First-principles data

According to r2SCAN+D3(BJ), HfSn2PtS8 [P2/m, monoclinic] (with the lattice vectors of HfSn2PtSe8) has an average nearest-neighbour interatomic distance of 2.496 Å and an average distance from the S site to its 3 nearest neighbors of 2.563 Å.
At the r2SCAN+D3(BJ) level, WTi2S2Se4 [P3m1, trigonal] ((0001)-plane biaxial strain: -3%, cell clamped out of plane) shows an average nearest-neighbour interatomic distance of 2.478 Å, a min. W–1NN distance of 2.424 Å and a largest W–ligand distance in the first coordination shell of 2.424 Å.
According to r2SCAN, Sc4Sn3Ge [Pmm2, orthorhombic] (with the lattice vectors of Sc4Ga3Ge) has an average nearest-neighbour interatomic distance of 2.730 Å and an average distance from the Sn site to its 9 nearest neighbors of 2.867 Å.
At the r2SCAN level, Ta5Mn3 [P4/mmm, tetragonal] (+2.25% strain along the [001] axis, no transverse cell relaxation) shows an average nearest-neighbour interatomic distance of 2.668 Å, a min. Ta–1NN distance of 2.666 Å and a largest Ta–ligand distance in the first coordination shell of 3.465 Å.
According to PBEsol, C4H14Br2CoN2O6 [P2_1/c, monoclinic] (with the lattice vectors of C4H14Cl2CoN2O6) has an average nearest-neighbour interatomic distance of 1.180 Å and an average distance from the Br site to its 5 nearest neighbors of 2.402 Å.
According to HSE06, BaCu2O2 [I4_1/amd, tetragonal] (with the lattice vectors of SrCu2O2) has an average nearest-neighbour interatomic distance of 1.951 Å and an average distance from the Ba site to its 6 nearest neighbors of 2.669 Å.
At the r2SCAN level, PdPtB [P2/m, monoclinic] ((001)-plane biaxial strain: +2.25%, cell clamped out of plane) shows an average nearest-neighbour interatomic distance of 2.146 Å, a min. B–1NN distance of 2.131 Å and a largest B–ligand distance in the first coordination shell of 2.222 Å.
At the r2SCAN level, Ru3Ge [P63/mmc] (on the lattice of Fe3Ge) shows an average nearest-neighbour interatomic distance of 2.561 Å and an average distance from the Ru site to its 12 nearest neighbors of 2.590 Å.
According to PBEsol, Cd3HgSTe3 [R3m] (on the lattice of Pb3HgSTe3) has an average nearest-neighbour interatomic distance of 2.809 Å and an average distance from the Cd site to its 6 nearest neighbors of 3.133 Å.
According to HSE06+D3, C6H18AlCl3N2 [Pnma] (+2% uniaxial strain along [100], other dimensions held) has an average nearest-neighbour interatomic distance of 1.260 Å, a min. Al–1NN distance of 2.171 Å and a largest Al–ligand distance in the first coordination shell of 2.187 Å.
According to PBEsol, Sn4As3P [Pm-3m, cubic] (remark: doubtful) has an average nearest-neighbour interatomic distance of 2.834 Å.
At the r2SCAN level, IrCo4Ni2 [R3m, rhombohedral] ((0001)-plane biaxial strain: -3%, cell clamped out of plane) shows an average nearest-neighbour interatomic distance of 2.435 Å, a min. Co–1NN distance of 2.418 Å and a largest Co–ligand distance in the first coordination shell of 2.609 Å.
According to r2SCAN, OsRuRh8 [P2/m, monoclinic] ((100)-plane biaxial strain: -3%, cell clamped out of plane) has an average nearest-neighbour interatomic distance of 2.601 Å, a min. Os–1NN distance of 2.601 Å and a largest Os–ligand distance in the first coordination shell of 2.664 Å.
According to HSE06, BeCd3S4 [I-42m, tetragonal] (+2% strain along the [110] axis, no transverse cell relaxation) has an average nearest-neighbour interatomic distance of 2.301 Å, a min. S–1NN distance of 2.142 Å and a largest S–ligand distance in the first coordination shell of 2.155 Å.
At the r2SCAN+D3(BJ) level, C8H8BrNO2 [P2_1, monoclinic] (+2.25% [100]/[010] shear strain) shows an average nearest-neighbour interatomic distance of 1.185 Å, a min. O–1NN distance of 1.227 Å and a largest O–ligand distance in the first coordination shell of 1.437 Å.
At the r2SCAN level, a sheet of WMoS3Te (+0.8% biaxial strain in its plane) shows an average nearest-neighbour interatomic distance of 2.462 Å, a distance between the outermost atomic planes of 3.470 Å, a min. S–1NN distance of 2.401 Å and a largest S–ligand distance in the first coordination shell of 2.435 Å.
At the r2SCAN level, Rb2MoWCl12 [R-3m, rhombohedral] ((0001)-plane biaxial strain: +4.5%, cell clamped out of plane) shows an average nearest-neighbour interatomic distance of 2.479 Å, a min. Cl–1NN distance of 2.326 Å and a largest Cl–ligand distance in the first coordination shell of 2.353 Å.
At the HSE06 level, Zn2Hg2SSe3 [P3m1, trigonal] ((0001)-plane biaxial strain: +2.4%, cell clamped out of plane) shows an average nearest-neighbour interatomic distance of 2.513 Å, a min. S–1NN distance of 2.366 Å and a largest S–ligand distance in the first coordination shell of 2.604 Å.
According to r2SCAN, K3Mg2F7 [I4/mmm] (-3% biaxial strain in the (001) plane, other dimensions held) has an average nearest-neighbour interatomic distance of 2.116 Å, a min. K–1NN distance of 2.578 Å and a largest K–ligand distance in the first coordination shell of 2.766 Å.
At the r2SCAN level, CdAlInS2Te2 [C2] (on the lattice of CdAlGaS2Te2) shows an average nearest-neighbour interatomic distance of 2.422 Å and an average distance from the In site to its 4 nearest neighbors of 2.619 Å.
At the r2SCAN level, LaMn2 [Fd-3m, cubic] (with the lattice vectors of LaAl2) shows an average nearest-neighbour interatomic distance of 3.040 Å and an average distance from the Mn site to its 6 nearest neighbors of 2.875 Å.
According to HSE06+D3, COS [R3m, rhombohedral] ((10-10)-plane biaxial strain: +2%, cell clamped out of plane) has an average nearest-neighbour interatomic distance of 1.290 Å, a min. S–1NN distance of 1.548 Å and a largest S–ligand distance in the first coordination shell of 1.548 Å.
At the PBEsol level, ZrMn2Cu3 [P4/mmm] (on the lattice of ZrMn2Zn3) shows an average nearest-neighbour interatomic distance of 2.625 Å and a first-shell ⟨d⟩ at the Cu site of 2.803 Å.
According to PBEsol, Mn3Pt [P-4m2] (+4.5% biaxial strain in the (100) plane, other dimensions held) has an average nearest-neighbour interatomic distance of 2.616 Å, a min. Mn–1NN distance of 2.603 Å and a largest Mn–ligand distance in the first coordination shell of 2.824 Å.
According to r2SCAN, Sr2Pd2Al [Fdd2, orthorhombic] ((001)-plane biaxial strain: +2%, cell clamped out of plane) has an average nearest-neighbour interatomic distance of 2.823 Å, a min. Pd–1NN distance of 2.581 Å and a largest Pd–ligand distance in the first coordination shell of 2.595 Å.
At the r2SCAN level, Ca6Y2O [Fm-3m, cubic] (with the lattice vectors of Ca6Sc2O) shows an average nearest-neighbour interatomic distance of 2.728 Å and an average distance from the Y site to its 12 nearest neighbors of 3.680 Å.
According to r2SCAN, Pb3Se4 [C2/m, monoclinic] (with the lattice vectors of Sn3Se4) has an average nearest-neighbour interatomic distance of 2.853 Å and an average distance from the Pb site to its 6 nearest neighbors of 2.928 Å.
At the r2SCAN level, BaCu2P2 [I4/mmm, tetragonal] ((100)-plane biaxial strain: +3.6%, cell clamped out of plane) shows an average nearest-neighbour interatomic distance of 2.569 Å, a min. Ba–1NN distance of 3.447 Å and a largest Ba–ligand distance in the first coordination shell of 3.751 Å.
At the PBEsol level, Cr2ZrTiN4 [C2/m, monoclinic] (120° spin spiral) shows an average nearest-neighbour interatomic distance of 2.055 Å.
At the r2SCAN+D3(BJ) level, Sb8Se5STe6 [Cm, monoclinic] (+3% strain along the [100] axis, no transverse cell relaxation) shows an average nearest-neighbour interatomic distance of 2.850 Å, a min. Se–1NN distance of 2.716 Å and a largest Se–ligand distance in the first coordination shell of 2.934 Å.
According to r2SCAN, Hg3Pb2S2Te3 [Cm, monoclinic] (with the lattice vectors of Cd2Hg3S2Te3) has an average nearest-neighbour interatomic distance of 2.666 Å and an average distance from the Pb site to its 4 nearest neighbors of 2.992 Å.
At the r2SCAN+rVV10 level, Hg3Cd2S5 [R3m] (on the lattice of Pb3Cd2S5) shows an average nearest-neighbour interatomic distance of 2.500 Å and an average distance from the Hg site to its 3 nearest neighbors of 2.490 Å.